Compound & Symmetry & System & Theory & Remark & Result \\
\hline
hydroxylated anatase TiO2(001), with 4.7 terminal OH per nm² & - & reaction O-Ti(OEt)3* + H2O → O-Ti(OH)(OEt)2* + EtOH (co-reactant's ligand exchange; following O-H* + Ti(OEt)4 → O-Ti(OEt)3* + EtOH; the grafted Ti is bonded to one O and one OH of the surface), 1.28 nm² cell & r2SCAN+rVV10 & - & d(H–O) at the TS (bond formed) 1.16 angstrom; d(Ti–O) at the TS (bond formed) 1.99 angstrom; R(O-H) in the transition-state geometry, bond broken 1.25 angstrom; R(Ti-O) in the transition-state geometry, bond broken 2.21 angstrom; lower bound on the TS imaginary frequency 750 cm^-1 \\
gas-phase dissociative ionization e⁻ + MnCp(C2Me2)(CO) → Mn(C2Me2)(CO) + Cp⁺ + 2 e⁻ & - & C2Me2: 2-butyne & PBE0-D3(BJ)//ωB97X-D3(BJ) & not checked against measurements; a ground state's spin is unsure & 0 K thermochemical threshold energy 11.40 eV \\
diamond cubic silicon & #227 & complex formed by substitutional gallium and interstitial chromium, charge +1, spin 2, about Cs symmetry, nucleus: Si with 4 Si at 2.33 to 2.36 Å, 4.88 Å from the atom with the most spin & HSE & - & ∫(ρ↑ − ρ↓) dV over the atom's Voronoi cell 0.018 electrons; site-projected net spin of s character (PAW sphere) 0.003 electrons; p-orbital spin population in the atom's PAW sphere 0.005 electrons; d-orbital spin population in the atom's PAW sphere 0.001 electrons \\
regular As-As bond with added H and OH near the interface of Al2O3 on As-terminated In0.5Ga0.5As(001) & - & d = 1.2 Å into In$_{0.5}$Ga$_{0.5}$As, interface 1: upper As-term. In$_{0.5}$Ga$_{0.5}$As(001)/Al$_2$O$_3$ & HSE & one site in one model; a lower structure may be missing; includes a wider rearrangement of the stack; not checked against measurements & ΔE$_{rxn}$ for passivation against H$_2$ and O$_2$ molecules at a mid-gap E$_F$ of In$_{0.5}$Ga$_{0.5}$As (negative exothermic) -3.71 eV; passivation reaction energy (negative if exothermic) from H2O (Fermi level at mid-gap of In0.5Ga0.5As) -1.10 eV \\
zinc blende AlN co-doped with 12.5% Zn and 12.5% Sn on the cation sites & - & zero stress, one Al$_{36}$Zn$_6$Sn$_6$N$_{48}$ special quasirandom structure (SQS) & r²SCAN & not checked against measurements & a lattice parameter 4.466 angstrom \\
monoclinic ZrO2 & P21/c & Cl on O's site next to Y on Zr's site, charge +1, spin 1/2, on the O site with 3 Zr at a mean 2.09 Å, about C1 symmetry, nucleus: O with 4 Zr at 2.17 to 2.28 Å, 2.82 Å from the atom with the most spin & PBEsol on HSE06 geometries & this charge is never the stable one & ¹⁷O A$_{iso}$ -3.10 MHz; uniaxial hyperfine constant b of the oxygen-17 nucleus (A∥ = a + 2b) -5.07 MHz; ¹⁷O NQCC -0.93 MHz; ∫(ρ↑ − ρ↓) dV over the atom's Voronoi cell 0.031 electrons \\
Q³ α-cristobalite SiO$_2$(101) surface (4.9 SiOH nm⁻²) & - & band of the rock of CH3 bonded to C (mixed with the C-C stretch of CH3 bonded to C; the 3rd highest in wavenumber of 3 such; one mode per cell) at the reacting site after the step O-H* + SiMe3(NEt2) → O-SiMe2(NEt2)* + CH4, computational cell 1.6 nm² in area & GGA-PBEsol & not checked against measurements; the product may have lower forms; rough, from few k-points & per-cell infrared absorption intensity summed over x and y in the surface plane 3.8 km/mol \\
amorphous Ga-Zn-O with Ga:Zn = 1:5 & - & O atom (bonded to 4 Zn; 3.79 Å from the defect) at an O vacancy (charge +2; the missing O was bonded to 4 Zn; nearest metals Zn at 2.3 Å, Zn at 2.4 Å, Zn at 2.6 Å, Zn at 3.3 Å and Zn at 3.4 Å) & LAK on r2SCAN geometries & such values missed their lab check; a learned potential made the glass; the sign means little, as η is near 1 & electric quadrupole coupling constant C_Q of the O-17 nucleus 1.01 MHz \\